Calculated properties

At the DFT-r2SCAN level, rhombohedral AlZnSr2 in R3m, no. 160 shows a near-Fermi-level density of states (DOS, window half-width ≈ 0.2 eV) of 0.900 states/eV per atom, a mean carrier speed at the Fermi energy of 3.545 10⁵ m/s, an intraband plasma frequency ωp (isotropic average) of 3.571 eV, an unscreened plasma energy in the basal plane of 3.894 eV, a directionally averaged resistivity–mean free path product of 18.04 10⁻¹⁶ Ω m² and a basal-plane ρλ of 15.90 10⁻¹⁶ Ω m².
According to r²SCAN+rVV10, RuRhAl in Cmcm has a near-Fermi-level density of states (DOS, window half-width ≈ 0.2 eV) of 0.932 states/eV per atom.
At the DFT-PBEsol level, La2Rh4ZnGe3 in P-4m2 shows a near-Fermi-level density of states (DOS, window half-width ≈ 0.2 eV) of 0.667 states/eV per atom, a polycrystalline shear modulus in the Voigt-Reuss-Hill approximation of 35.70 GPa, an aggregate Young's modulus Y (VRH) of 98.79 GPa, a C11 of 177.4 GPa, a C12 of 120.2 GPa and a C13 of 124.1 GPa.
According to WC, tetragonal ZnAu2Pd in I-4m2, no. 119 (on the lattice of NiAu2Zn) has a near-Fermi-level density of states (DOS, window half-width ≈ 0.2 eV) of 0.245 states/eV per atom and a mean carrier speed at the Fermi energy of 10.85 10⁵ m/s.
According to DFT-HSE06, tetragonal GaZnAu2Ba in I-4m2, no. 119 has a near-Fermi-level density of states (DOS, window half-width ≈ 0.2 eV) of 0.420 states/eV per atom.
According to HSE12s, MgNi2Al in P4/mmm (+0.75% uniaxial strain along [110]) has a near-Fermi-level density of states (DOS, window half-width ≈ 0.2 eV) of 0.393 states/eV per atom, a mean carrier speed at the Fermi energy of 6.652 10⁵ m/s, an energy relative to the unstrained structure of 0.392 meV atom⁻¹ and a σ_uniaxial (tensile > 0) of 1.348 GPa.
At the r²SCAN+rVV10 level, cubic AgPtMg2 in Fm-3m, no. 225 shows a near-Fermi-level density of states (DOS, window half-width ≈ 0.2 eV) of 0.295 states/eV per atom, a mean carrier speed at the Fermi energy of 11.13 10⁵ m/s, an intraband plasma frequency ωp (isotropic average) of 7.812 eV and a directionally averaged resistivity–mean free path product of 9.293 10⁻¹⁶ Ω m².
According to DFT (LDA), trigonal Ga2Cu2ScY in P-3m1, no. 164 (at 3 GPa) has a near-Fermi-level density of states (DOS, window half-width ≈ 0.2 eV) of 0.498 states/eV per atom.
According to DFT-r2SCAN, hexagonal ScTe in P63/mmc, no. 194 (+0.8% biaxial strain in the (0001) plane) has a near-Fermi-level density of states (DOS, window half-width ≈ 0.2 eV) of 0.599 states/eV per atom, an energy relative to the unstrained structure of 0.864 meV atom⁻¹ and an average in-plane stress (tensile positive) of 0.691 GPa.
According to DFT-HSE06, orthorhombic RuW in Cmmm, no. 65 has a near-Fermi-level density of states (DOS, window half-width ≈ 0.2 eV) of 0.309 states/eV per atom and a mean carrier speed at the Fermi energy of 6.048 10⁵ m/s.
At the MS1 level, Rh3CuNi4 in P4/mmm (on the lattice of Rh3CuAl4) shows a near-Fermi-level density of states (DOS, window half-width ≈ 0.2 eV) of 1.218 states/eV per atom, a spin polarization around the Fermi energy of -16.05 % and a largest local magnetic moment (spin contribution) of 0.907 μ_B.
At the N12 level, orthorhombic Al2CuZnAg4 in Cmmm, no. 65 (on the lattice of Pd4ZnCuAl2) shows a near-Fermi-level density of states (DOS, window half-width ≈ 0.2 eV) of 0.218 states/eV per atom.
According to HSE12s+SOC, tetragonal Al5Pt4Rh in P4/m, no. 83 (remark: doubtful) has a near-Fermi-level density of states (DOS, window half-width ≈ 0.2 eV) of 0.237 states/eV per atom.
According to DFT-PBEsol, tetragonal NiRuSc2 in P4/mmm, no. 123 has a near-Fermi-level density of states (DOS, window half-width ≈ 0.2 eV) of 0.413 states/eV per atom.
At the DFT-PBEsol level, orthorhombic Ru4Sc2BCSi2 in Amm2, no. 38 (on the lattice of Sc2Co4BCSi2) shows a near-Fermi-level density of states (DOS, window half-width ≈ 0.2 eV) of 0.532 states/eV per atom.
At the HSE12s level, A15 V3Ge in Pm-3n (-1.5% uniaxial strain along [001]) shows a near-Fermi-level density of states (DOS, window half-width ≈ 0.2 eV) of 0.776 states/eV per atom, an energy relative to the unstrained structure of -0.883 meV atom⁻¹ and a σ_uniaxial (tensile > 0) of -2.721 GPa.
According to DFT-r2SCAN, L12 Cu3Al in Pm-3m, no. 221 (at 3 GPa) has a near-Fermi-level density of states (DOS, window half-width ≈ 0.2 eV) of 0.285 states/eV per atom and a mean carrier speed at the Fermi energy of 11.22 10⁵ m/s.
At the optB88-vdW level, rhombohedral Ti2TaN3 in R32, no. 155 shows a near-Fermi-level density of states (DOS, window half-width ≈ 0.2 eV) of 0.790 states/eV per atom.
At the WC level, trigonal ordered Sn0.375Ge0.25Si0.375 in P3m1, no. 156 (at 2 GPa) shows a near-Fermi-level density of states (DOS, window half-width ≈ 0.2 eV) of 0.182 states/eV per atom.
At the DFT-PBEsol level, orthorhombic ordered PbGe0.5Si3.5 in Imm2, no. 44 (on the lattice of Sn2GeSi7) shows a near-Fermi-level density of states (DOS, window half-width ≈ 0.2 eV) of 0.090 states/eV per atom.
According to DFT-r2SCAN, orthorhombic AlFeCr2 in Pmmm, no. 47 (remark: doubtful: it relaxed to a cell whose proportions differ from the given one's by over 8%) has a near-Fermi-level density of states (DOS, window half-width ≈ 0.2 eV) of 0.503 states/eV per atom, a mean carrier speed at the Fermi energy of 3.389 10⁵ m/s, a spin polarization around the Fermi energy of -37.37 % and a largest local magnetic moment (spin contribution) of 2.937 μ_B.
At the r²SCAN+SOC level, 1T-PtSe2 in P-3m1, no. 164 (+1.5% shear strain between [11-20] and [0001]) shows a near-Fermi-level density of states (DOS, window half-width ≈ 0.2 eV) of 0.144 states/eV per atom.
According to DFT-r2SCAN, BaReN3 in Cmcm has a near-Fermi-level density of states (DOS, window half-width ≈ 0.2 eV) of 0.331 states/eV per atom.
At the rev-vdW-DF2 level, CuAl3 in P4/nmm (on the lattice of AgAl3) shows a near-Fermi-level density of states (DOS, window half-width ≈ 0.2 eV) of 0.368 states/eV per atom.
At the DFT (LDA) level, rhombohedral PtCoSi4 in R-3m, no. 166 shows a near-Fermi-level density of states (DOS, window half-width ≈ 0.2 eV) of 0.185 states/eV per atom.
At the DFT-PBEsol level, tetragonal Al4Pt2RhRu in P4mm, no. 99 shows a near-Fermi-level density of states (DOS, window half-width ≈ 0.2 eV) of 0.288 states/eV per atom, a polycrystalline shear modulus in the Voigt-Reuss-Hill approximation of 77.80 GPa, an aggregate Young's modulus Y (VRH) of 207.7 GPa, a C11 of 266.2 GPa, a C12 of 216.0 GPa and a C13 of 137.8 GPa.
At the DFT (LDA) level, In4AsP3 in Pm-3m (+2% uniaxial strain along [110]) shows a near-Fermi-level density of states (DOS, window half-width ≈ 0.2 eV) of 0.582 states/eV per atom.
At the r²SCAN+D3(BJ)+SOC level, orthorhombic VTi3Zr2O2 in Imm2, no. 44 (-1.2% uniaxial strain along [010]) shows a near-Fermi-level density of states (DOS, window half-width ≈ 0.2 eV) of 0.578 states/eV per atom, an energy relative to the unstrained structure of 1.699 meV atom⁻¹ and a σ_uniaxial (tensile > 0) of -3.070 GPa.
According to TM, trigonal Ga2Zn2YSr in P-3m1, no. 164 (remark: doubtful: the cell isn't fully relaxed) has a near-Fermi-level density of states (DOS, window half-width ≈ 0.2 eV) of 0.393 states/eV per atom.
At the mBEEF level, YCuTl5 in P4/mmm (on the lattice of YCuIn5) (remark: doubtful) shows a near-Fermi-level density of states (DOS, window half-width ≈ 0.2 eV) of 0.448 states/eV per atom.
At the DFT-PBEsol level, cubic Fe2La in Fd-3m, no. 227 shows a near-Fermi-level density of states (DOS, window half-width ≈ 0.2 eV) of 1.121 states/eV per atom, a spin polarization around the Fermi energy of -43.40 % and a largest local magnetic moment (spin contribution) of 1.896 μ_B.
At the DFT-r2SCAN level, tetragonal ZnZrMg in P4/nmm, no. 129 shows a near-Fermi-level density of states (DOS, window half-width ≈ 0.2 eV) of 0.523 states/eV per atom.